Computed values

rev-vdW-DF2 gives neutral V_C (site 2 of 2) in Zr5NbC6 in No. 12 (relative to the pure elements, supercell of 36 atoms) (remark: doubtful: it includes the strain energy of another functional's geometry) a defect formation enthalpy ΔHf of 1.13 eV.
PET-OMAD-S (machine-learned potential) predicts that neutral V_Zr in Zr2PtGe2 in No. 127 (relative to the pure elements, supercell of 30 atoms) has a defect formation enthalpy ΔHf of 2.08 eV.
r2SCAN meta-GGA predicts that a neutral Pt vacancy (next to 5 Pt and 5 Ti) in Ti3Pt5 in P4/mmm (32-atom cell, Pt-rich) has a defect formation enthalpy ΔHf of 1.83 eV.
DFT (PBEsol) gives a neutral S vacancy (3-fold site) in In5S8 in I-4m2 (26-atom cell, S-rich) a defect formation enthalpy ΔHf of -0.92 eV.
rVV10 predicts that neutral S_i in PtTiNb2S8 in No. 156 (relative to the pure elements, supercell of 36 atoms) has a defect formation enthalpy ΔHf of 1.41 eV.
HSE06 hybrid DFT predicts that neutral V_Sn (next to 3 Ag, 3 Pd and 6 Sn) in PdAg5Sn2 in No. 156 (relative to the pure elements, supercell of 32 atoms) (remark: doubtful: it includes the strain energy of another functional's geometry) has a defect formation enthalpy ΔHf of 0.05 eV.
r²SCAN+D3(BJ) gives neutral V_La in La6Al2O in No. 225 (relative to the pure elements, supercell of 36 atoms) (remark: doubtful: it includes the strain energy of another functional's geometry) a defect formation enthalpy ΔHf of 1.35 eV.
r2SCAN meta-GGA predicts that neutral V_P in PNO in No. 24 (relative to the pure elements, supercell of 48 atoms) has a defect formation enthalpy ΔHf of 9.15 eV.